Ge-substituted GaN (P63mc, Ga-site dopant fraction 2.78%, dopant concentration 1.2×10²¹ cm⁻³), periodic array of neutral dopants, at the undoped r2SCAN lattice, site symmetry 3m by r2SCAN (remark: not checked against measurements) → mean Ge nearest-neighbour bond length 1.890 Å, minimum nearest-neighbour distance of Ge 1.889 Å, max. Ge NN distance 1.894 Å, off-site displacement of the germanium atom 0.00 Å, mean undoped-host bond length at the substitution site 1.948 Å